{"formula": "gaseous Ga(NH3)⁺", "case": "singlet, cation of: amminegallium", "xc": "ωB97X-D3(BJ)", "gallium–nitrogen distance [Å]": 2.281}
{"formula": "intermediate in the aqueous cleavage of the Ga-N bond of [Ga(OH)3-NH2]⁻ (a cluster model of GaN in an alkali) by HF with H3O⁺", "case": "3 further explicit waters, etchant at 1 mol/L, its parts already together, a path on which the metal first binds the new group; at this point: with the bond whole and a new group other than water on the metal", "xc": "B3LYP-D4/C-PCM", "Ga–N(leaving group) distance [Å]": 1.978, "length of the new Ga-F bond [Å]": 1.826, "new bond–leaving group bond angle [deg]": 105}
{"formula": "gaseous Ga(NCO)3", "xc": "PBE0-D3(BJ)", "distance from the central Ga to the ligand N atom [Å]": 1.798, "IAO partial charge of the central Ga atom [e]": 1.23, "Bader charge of the central Ga atom [e]": 1.86}
{"formula": "gaseous Ga(NEt2)", "case": "name: (diethylamido)gallium", "xc": "ωB97X-D3(BJ)", "gallium–nitrogen distance [Å]": 1.888}
{"formula": "the transition state in the aqueous cleavage of the Ga-N bond of Ga(OH)2(H2O)-NHGa(OH)2(H2O) (a cluster model of GaN) by water", "case": "3 further explicit waters, in pure water, hydrolysis; at this point: Ga-N breaks", "xc": "B3LYP-D4/C-PCM", "Ga–N(leaving group) distance [Å]": 2.903, "modulus of the imaginary frequency ω_i [cm^-1]": 106}
{"formula": "gaseous [Ga(NMe2)]2", "xc": "PBE0-D3(BJ)", "distance from the central Ga to the ligand N atom [Å]": 2.135, "IAO partial charge of the central Ga atom [e]": 0.29, "Bader charge of the central Ga atom [e]": 0.61, "separation of the two central atoms [Å]": 3.218}
{"formula": "TS2 structure on the Ga–N cleavage pathway of Ga(OH)2(H2O)-NHGa(OH)2(H2O) (a molecular model of GaN) reacting with HF in water", "case": "3 further explicit waters, etchant at 1 mol/L, a path on which the metal first binds the new group; at this point: Ga-N breaks", "xc": "B3LYP-D4/C-PCM", "Ga–N(leaving group) distance [Å]": 2.994, "modulus of the imaginary frequency ω_i [cm^-1]": 98}
{"formula": "gaseous Ga(NEt2)3⁻", "case": "doublet, anion of: tris(diethylamido)gallium", "xc": "ωB97X-D3(BJ)", "r(Ga-N) (center to ligand) [Å]": 1.946, "min ∠N-Ga-N [deg]": 104, "largest N–Ga–N bond angle [deg]": 112}
{"formula": "gaseous Ga(NMe2)3⁻", "case": "doublet, anion of: tris(dimethylamido)gallium", "xc": "ωB97X-D3(BJ)", "r(Ga-N) (center to ligand) [Å]": 1.929, "angle subtended at Ga by two N atoms [deg]": 107}
{"formula": "first transition state in the aqueous cleavage of the Ga-N bond of [Ga(OH)3-NH2]⁻ (a cluster model of GaN in an alkali) by H3PO4", "case": "3 further explicit waters, etchant at 1 mol/L, a path on which the metal first binds the new group; at this point: Ga-O forms", "xc": "B3LYP-D4/C-PCM", "Ga–N(leaving group) distance [Å]": 2.040, "modulus of the imaginary frequency ω_i [cm^-1]": 77, "gallium–oxygen separation along the forming bond [Å]": 2.680, "angle between the incoming and leaving groups at the reaction center [deg]": 170}
{"formula": "the second transition state in the aqueous cleavage of the Ga-N bond of Ga(OH)2(H2O)-NHGa(OH)2(H2O) (a cluster model of GaN) by Cl⁻", "case": "3 further explicit waters, etchant at 1 mol/L, a path on which the metal first binds the new group; at this point: Ga-N breaks", "xc": "B3LYP-D4/C-PCM", "Ga–N(leaving group) distance [Å]": 2.961, "modulus of the imaginary frequency ω_i [cm^-1]": 111}
{"formula": "first transition state for Ga-N bond cleavage by F⁻ in the GaN cluster model Ga(OH)2(H2O)-NHGa(OH)2(H2O) in water", "case": "3 further explicit waters, etchant at 1 mol/L, a path on which the metal first binds the new group; at this point: Ga-F forms", "xc": "B3LYP-D4/C-PCM", "Ga–N(leaving group) distance [Å]": 1.954, "modulus of the imaginary frequency ω_i [cm^-1]": 117, "gallium–fluorine separation along the forming bond [Å]": 2.564, "angle between the incoming and leaving groups at the reaction center [deg]": 75}